the gas-phase reaction LaCp2Cl → LaCp2 + Cl was studied in PBE0-D3(BJ), where its R(La-Cl_LG) in the reactant, LG = leaving group equals 2.638 Å, its total Mayer-Wiberg bond order to the leaving ligand equals 0.90, its relaxed bond force constant k<sub>relaxed</sub> for the bond that dissociates equals 135 N/m, its sum of Bader atomic charges over the leaving ligand in the reactant equals -0.76 e and its D<sub>e</sub> to unrelaxed fragments equals 525 kJ mol⁻¹.
Within PBE0-D3(BJ), the gas-phase reaction LaCl2 → LaCl + Cl is found to have a R(La-Cl_LG) in the reactant, LG = leaving group of 2.543 Å, a total Mayer-Wiberg bond order to the leaving ligand of 1.11, a relaxed bond force constant k<sub>relaxed</sub> for the bond that dissociates of 169 N/m, a sum of Bader atomic charges over the leaving ligand in the reactant of -0.70 e and a D<sub>e</sub> to unrelaxed fragments of 514 kJ mol⁻¹.